{"compound": "bare Ru(0001)", "system": "reaction [CH3O3S]* + HfCl4 → Cl* + [CH3O3S]HfCl3* at a full inhibitor layer of methanesulfonic acid (bound by MeSO3H → CH3SO3* + ½ H2; 5.7 per nm²), less one molecule per cell,, 1.57 nm² cell, gas at 10 Pa", "method": "transition-state theory on r2SCAN+rVV10", "remark": "not checked against measurements; from a constrained structure, not a true saddle; the top may be a constrained point on the way into the layer; with estimated vibrations", "Arrhenius activation energy of the reaction from the adsorbed state at 250 °C [eV]": 0.97, "log10 of the frequency factor for reaction of the adsorbed molecule in s⁻¹ at 250 °C": 12.6, "log10 of the rate constant from the adsorbed state in s⁻¹ at 250 °C": 3.3, "log10 of the backward rate constant (s⁻¹) at 250 °C": -1.9, "log10 of the gross forward rate per site in s⁻¹ at 250 °C, not corrected for the reverse reaction": 2.8}
{"compound": "SiO2 (amorphous, 4.1 surface F per nm²)", "system": "reaction BuSH → SBu* + H* (by S-H scission, opening one of the surface's Si-O bonds; BuSH = butanethiol), 1.45 nm² cell, gas at 10 Pa", "method": "transition-state theory on HSE06-D3(BJ)//r2SCAN+rVV10", "remark": "r2SCAN+rVV10 missed its lab check on sticking probabilities; an unconfirmed saddle; one patch of a glass that a learned potential made; the slab has a lower form; with estimated vibrations", "Arrhenius activation energy of the reaction from the adsorbed state at 250 °C [eV]": 1.67, "log10 of the rate constant from the adsorbed state in s⁻¹ at 250 °C": -3.7, "log10 of the backward rate constant (s⁻¹) at 250 °C": 0.7, "log10 of the gross forward rate per site in s⁻¹ at 250 °C, not corrected for the reverse reaction": -10.5}
{"compound": "amorphous Al2O3 film surface with an areal OH density of 7.2/nm²", "system": "reaction Mo(CO)6 → Mo(CO)5* + CO at a full inhibitor layer of butyl(dimethylamino)dimethylsilane (bound by SiMe2(nBu)(NMe2) + H* → SiC6H15* + C2H7N; 2.7 per nm²), 1.11 nm² cell, gas at 10 Pa", "method": "transition-state theory on optB88-vdW//r2SCAN+rVV10", "remark": "not checked against measurements; from a constrained structure, not a true saddle; one patch of a glass that a learned potential made; the slab has a lower form; with estimated vibrations", "Arrhenius activation energy of the reaction from the adsorbed state at 250 °C [eV]": 5.84, "log10 of the rate constant from the adsorbed state in s⁻¹ at 250 °C": -44.0, "decadic logarithm of the reaction probability per incident molecule at 250 °C": -55.2}
{"compound": "amorphous Si3N4 with 4.3 NH2 and 4.3 NH per nm²", "system": "reaction N-H* + Hf(OiPr)4 → N-Hf(OiPr)3* + iPrOH (Hf(OiPr)4 = tetraisopropoxohafnium) at a full inhibitor layer of acetic acid (bound by AcOH + NH2* → C2H3O2* + NH3; 4.3 per nm²), 1.16 nm² cell, gas at 10 Pa", "method": "transition-state theory on r2SCAN+rVV10", "remark": "not checked against measurements; crowded by its periodic images; its edge-sharing tetrahedra may be unusually reactive; one patch of a glass that a learned potential made; the slab has a lower form; with estimated vibrations", "Arrhenius activation energy of the reaction from the adsorbed state at 250 °C [eV]": 1.61, "log10 of the frequency factor for reaction of the adsorbed molecule in s⁻¹ at 250 °C": 13.1, "log10 of the rate constant from the adsorbed state in s⁻¹ at 250 °C": -2.4}
{"compound": "amorphous HfO2 with 6.7 OH per nm²", "system": "reaction O-H* + WCl5 → O-WCl4* + HCl, 1.19 nm² cell, gas at 10 Pa", "method": "transition-state theory on HSE06-D3(BJ)//r2SCAN+rVV10", "remark": "r2SCAN+rVV10 missed its lab check on sticking probabilities; a higher saddle may lie on the way; includes a rearrangement of the surface; one patch of a glass that a learned potential made; other bonds change too; the saddle may be that of another motion; with estimated vibrations", "Arrhenius activation energy of the reaction from the adsorbed state at 250 °C [eV]": 0.74, "log10 of the rate constant from the adsorbed state in s⁻¹ at 250 °C": 4.8}